| Compound | Space group | System | Method | Remark | Result |
|---|---|---|---|---|---|
| aqueous cleavage of the Ge-H bond of GeH(GeH3)2-H (a cluster model of germanium) by OH⁻ with N(CH3)4⁺ | - | +3 explicit H2O, [preassociated etchant] = 1 M, direct path, no adduct, not the lowest found | ωB97M-V/SMD//B3LYP-D4 | this method missed its lab check; ωB97M-V's barriers for Ge and SiGe are far above those from measured etch rates | ΔG‡(25 °C, largest rise from reactants or any earlier minimum) 123.9 kJ mol⁻¹ |
| zinc-blende silicon carbide | - | (V_C–O_C) defect complex, minimum-energy configuration at every charge state | hybrid DFT (HSE06) | not checked against measurements | formation energy change ΔE_form of the defect in charge state 0 for a -1.5% hydrostatic change in cell volume -45 meV; formation energy change ΔE_form of the defect in charge state 0 for a +1.5% hydrostatic change in cell volume 32 meV; E_f(ε) − E_f(0) for charge state q = 0, biaxial strain ε = -2% in the (001) plane, most favorable orientation -220 meV; E_f(ε) − E_f(0) for charge state q = 0, biaxial strain ε = +2% in the (001) plane, most favorable orientation -123 meV; E_form(ε = -1%) − E_form(ε = 0), uniaxial σ ∥ [110], q = 0, lowest-energy orientation -193 meV; E_form(ε = +1%) − E_form(ε = 0), uniaxial σ ∥ [110], q = 0, lowest-energy orientation -111 meV |
| reaction AlH2(iPr-amd)* → AlH(iPr-amd)* + H* on Al/Co-terminated CoAl(110) | - | iPr-amd: N,N'-diisopropylacetamidinate | rev-vdW-DF2 | this method puts whole depositions too far uphill | energy change of the surface reaction, each species adsorbed on its own -0.07 eV |
| bare RuAl(110) | - | C atom (in C4H11NSi; bonded to 3 H and C; C-C 1.52 Å) of reacted SiH3(NEt2) (split into C4H11NSi (on Al and Ru) and 2 × H (on Ru)), coverage 1.00 per nm² | r2SCAN ΔSCF on r2SCAN+rVV10 geometries | not checked against measurements; other products may be lower | initial-state part of the C 1s shift (relative to C bonded to 3 H and C in gaseous SiH3(NEt2), after adding the adsorbate-free surface's work function) 1.04 eV |
| clean TiO2 anatase (101) | - | reaction MoO2Cl2 → MoO2Cl* + Cl* (dissociative adsorption), 1.16 nm² supercell | transition-state theory on rev-vdW-DF2//r2SCAN+rVV10 | r2SCAN+rVV10 missed its lab check on barriers; a lower path may exist | base-10 logarithm of the rate constant (s⁻¹) at 100 °C, with the adsorbed state as the initial state 10.5; base-10 logarithm of the rate constant (s⁻¹) at 200 °C, with the adsorbed state as the initial state 10.9; base-10 logarithm of the rate constant (s⁻¹) at 300 °C, with the adsorbed state as the initial state 11.2; base-10 logarithm of the rate constant (s⁻¹) at 400 °C, with the adsorbed state as the initial state 11.4 |
| zircon-type hafnium orthosilicate | - | (H_i–P_Si) defect complex, charge -2, C1 symmetry, atom: the defect's H, with 2 Si as neighbours | DFT (r2SCAN) | the structure may be metastable in r2SCAN | Einstein wavenumber ν̃_E in the stiffest direction with the remaining atoms held fixed 2031 1/cm; single-atom vibrational frequency along the axis of intermediate stiffness with all other atoms frozen 1365 1/cm; lowest principal Einstein frequency of the atom with the rest of the lattice held fixed 1007 1/cm |
| amorphous form of InGaZnO4 | - | In atom (neighbours O at 2.10, 2.13, 2.15, 2.23, 2.26 and 2.40 Å; nearest metal Zn at 3.07 Å; 4.02 Å from the defect) at an O vacancy holding one H (charge 0; as H on metal; the missing O was bonded to 1 In, 1 Ga and 1 Zn; nearest metals Ga at 1.6 Å, In at 1.8 Å, Ga at 2.6 Å, Ga at 3.5 Å and Ga at 3.6 Å) | DFT (r2SCAN) | not checked against measurements; a learned potential made the glass; the structure isn't a minimum in HSE06; this method's Ga and In couplings were 30 to 70% too small in two measured radicals; the isotropic part lacks core polarization; this form is never the stable one in HSE06 | isotropic hyperfine constant A_iso of ¹¹⁵In 70.1 MHz; weakest principal hyperfine coupling to the indium-115 nucleus 68.1 MHz; principal value of A(¹¹⁵In) with the second-largest magnitude 68.1 MHz; largest-magnitude principal value of the ¹¹⁵In hyperfine tensor 74.2 MHz |
| a Si dangling bond (backed by one Ge, one O and one Si) near the interface of HfO2/SiO2 on Si0.75Ge0.25(001) strained to Si | - | 0.6 Å into the Si0.75Ge0.25 from interface 1, the upper (001) face of Si0.75Ge0.25 against SiO2, total charge 0, reaction: among the atoms of Si-Cl + H2O, a step that breaks Si-Cl and O-H and forms Si-O, Hf-Cl and O-H | RPBE | one path at one site in one model; not checked against measurements | reaction energy, ΔE -2.06 eV |
| gallium(III) nitride | - | point defect Si_N, q = 0, S = 1/2, approximately C1 symmetry | DD-PBE0 on HSE06 geometries | - | summed spin population Σρ(Ga) 0.24 electrons; summed spin population Σρ(N) 0.36 electrons; summed spin population Σρ(Si) 0.40 electrons |
| a-Al2O3 with OH coverage of 7.2 nm⁻² | - | Hf atom (bonded to 4 I, and to 3 O of the surface) of intact adsorbed HfI4, adsorbed at a surface density of 0.90 × 10¹⁴ per cm² | HSE06 ΔSCF on r2SCAN+rVV10 geometries | its lab check passed, but had no case like this; one small patch, and a learned potential made the glass; the surface is metastable, as it has a lower form; its calibration, in a metal, may not carry over; a bond of the surface opens; less sure for a transition metal in a compound | Hf 4f7/2 core-electron binding energy (CEBE) from the adsorbate-free substrate's vacuum level on a scale anchored to one measured line 21.85 eV |
| amorphous SiO2 with 4.1 OH per nm² | - | (cyclopentadienyl)tris(dimethylamido)hafnium adsorbed on a full inhibitor layer of benzotriazole (bound by benzotriazole + OH* → C6H4N3* + H2O; 2.1 per nm²), less one molecule per cell,, 1.45 nm² cell, gas at 10 Pa | transition-state theory on optB88-vdW//r2SCAN+rVV10 | not checked against measurements; one patch of a glass that a learned potential made; the reference layer relaxed to a lower form; the slab has a lower form; with estimated vibrations | common logarithm of the fraction of sites occupied by the intact molecule at equilibrium at 250 °C, disregarding reactions -4.0 |
| Ag_2 cluster on monolayer MoS2 | - | unreacted on the surface | rev-vdW-DF2 | the same calculation in r2SCAN+rVV10 missed its lab check | energy of the heaped or upright form less the flat-lying form 0.02 eV |
| interstitial H near the SiO2/GaN interfaces on both polar faces | - | interface 2: amorphous SiO2 on the (000-1) N-terminated face of GaN, site 3.4 Å into the SiO2, bonded to 1 O at q = +1, to 1 Ga at q = -1 | hybrid DFT (HSE06) | one site in one model; includes a wider rearrangement of the stack; this method missed its lab check | thermodynamic charge transition level ε(+1/-1) referenced to the GaN valence band maximum 3.18 eV; E_CBM(GaN) − ε(+1/-1) 0.03 eV; defect level (+1/-1) above EV of a-SiO2 4.22 eV; thermodynamic transition level (+1/-1), energy below the conduction band minimum of amorphous SiO2 3.25 eV |
| a-HfO2 with OH coverage of 6.7 nm⁻² | - | C atom (bonded to 3 H and N; one of 6 alike) of intact adsorbed HfCp(NMe2)3, adsorbed at a surface density of 0.84 × 10¹⁴ per cm² | HSE06 ΔSCF on r2SCAN+rVV10 geometries | its lab check passed, but had no case like this; one small patch, and a learned potential made the glass; at best metastable, as a reacted form is lower; a bond of the surface opens | C 1s core-electron binding energy (CEBE) from the adsorbate-free substrate's vacuum level on a scale anchored to one measured line 290.24 eV |
| tetragonal ZrO2 in P42/nmc with non-compensating O vacancies at 1.56% of the O sites | - | lattice-matched to the (001) plane of the polar phase at 0% biaxial strain, in its own lowest-energy orientation, Zr32O63 supercell | r2SCAN+rVV10 | - | volume per cation site 33.84 Å^3; (σxx + σyy)/2 with z along the plane normal, tensile positive 1.5 GPa |
| cubic cobalt monosilicide | No. 198 | freestanding 1.1 nm (100) film, thickness 20 atomic layers, each face terminated by Co and Si and cut 0.87 Å above the subsurface Co/Si layer, ordered O adatoms on the top face only, areal density 5.2 nm⁻² | DFT (r2SCAN) | magnetic here, unlike the bulk, perhaps spuriously | relaxed interlayer distance between layers 1 and 2 from the top 0.001 Å; relaxed interlayer distance between layers 2 and 3 from the top 0.389 Å; relaxed interlayer distance between layers 3 and 4 from the top 0.539 Å |
| aqueous cleavage of the Si-H bond of Si(OSiH3)(SiH3)2-H (a cluster model of silicon's native oxide) by F⁻ | - | with 3 extra explicit water molecules and 1 M etchant, via an associative route | DLPNO-CCSD(T)/CBS//B3LYP-D4 plus ωB97M-V/SMD solvation | this method missed its lab check | ΔG‡(25 °C, largest rise from reactants or any earlier minimum) 99.5 kJ mol⁻¹; base-10 logarithm of the per-bond Eyring rate in s⁻¹ at 25 °C and an etchant concentration of 1 mol L⁻¹ -4.6 |
| H interstitial in amorphous In-Zn-O (In:Zn = 2:1) | - | 168-atom supercell, sample 5, EF at the CBM, referenced to ½H2 | hybrid DFT (HSE06) | a learned potential made the glass; the activation energy is too high, to judge by measurements | E_f + Em (lowest formation energy, long-range migration barrier), q = +1 -0.18 eV |
| elementary step TaCl5* + AlCl2* → TaCl4* + AlCl3* on Al-terminated Al3Ta(110) | - | - | harmonic transition-state theory on RPBE//rev-vdW-DF2 | - | lg(kf/s⁻¹) at 200 °C, site-normalised, unit coverages 9.9; lg(kf/s⁻¹) at 300 °C, site-normalised, unit coverages 10.3; lg(kf/s⁻¹) at 400 °C, site-normalised, unit coverages 10.6 |
| SiO2-covered Si(001) (model #3) | - | Si atom (bonded to 1 O at 1.66 Å and 3 Si at 2.37 to 2.61 Å; 1.4 Å from the defect's centre; 0.9 Å into the Si from the interface) at an O vacancy (charge 0; 0.4 Å into the Si from the interface) in a stack | r2SCAN ΔSCF on HSE06 geometries | atoms' shifts narrowly missed their lab check; one small model of the interface; the frozen core made Si's shifts 12% too large in test molecules | XPS binding-energy shift of Si 2p from the same atom's defect-free value -0.63 eV |
| wurtzite AlN | P63mc | interstitial Pd, in the growth that favours it most, with chemical potentials relative to the elements of -0.13 eV for Pd | r2SCAN with HSE06 band edges | a lower state may be missing; an unsure finite-size correction; not checked against measurements | charge-state +4 formation energy (EF at the VB maximum) 3.16 eV; charge-state +3 formation energy (EF at the VB maximum) 3.23 eV; charge-state +2 formation energy (EF at the VB maximum) 3.69 eV |
| amorphous mixed oxide of indium, gallium and zinc in the atomic proportions 4:2:3 | - | Zn atom (bonded to 4 O; 2.90 Å from the defect) at interstitial H (charge -1; as a hydroxyl; nearest metals Zn at 2.5 Å, In at 2.5 Å, In at 2.5 Å, In at 2.7 Å and Zn at 2.9 Å) | DFT (r2SCAN) | not checked against measurements; a learned potential made the glass; it may ionize in a larger cell; metals trap two of the electrons, and in HSE06 such forms are almost never as stable as charge +1; without the cell's charged background, about 0.2 eV higher per unit of positive charge; with the core hole its sign may differ | Zn 1s binding energy shift without final-state effects, relative to the Zn average in the defect-free film 0.00 eV; initial-state ΔBE(Zn 1s) vs. the same atom without the defect -0.30 eV |
| polar orthorhombic (Pca21) Hf0.5Zr0.5O2 with Sb on 18.8% of the cation sites and compensating vacancies on 4.69% of the O sites | - | stress-free, one quasi-random Hf13Zr13Sb6O61 cell, single domain, axis 1 the long one and 3 along the polarization as counted from fluorite | DFT-PBEsol | not checked against measurements | e33 -1.00 C/m²; e31 -1.57 C/m²; e32 -1.29 C/m²; e15 -0.42 C/m²; e24 0.44 C/m² |
| reaction [Ga(OH)3–NH2]⁻(aq) + HCl(aq) (Ga–N cleavage, cluster model of GaN in alkali) | - | with 3 extra waters treated explicitly, 1 mol L⁻¹ preassembled etchant, metal first coordinates the incoming group | ωB97M-V/SMD//B3LYP-D4 | this method missed its lab check; includes the metal's uptake of water; the metal may hold too few waters | complexation free energy at 25 °C (reactant complex minus separated reactants) -105.9 kJ mol⁻¹; relative Gibbs energy of TS1 (Ga-Cl formation, 25 °C, separated reactants taken as zero) -99.3 kJ mol⁻¹; ΔG of the intermediate vs. separated reactants (bond intact, new ligand other than H2O on the metal, 25 °C) -105.9 kJ mol⁻¹; relative free energy of TS2 at 25 °C (Ga-N cleavage, separated reactants taken as zero) -75.1 kJ mol⁻¹; ΔG(separated reactants → product complex) at 25 °C -89.6 kJ mol⁻¹ |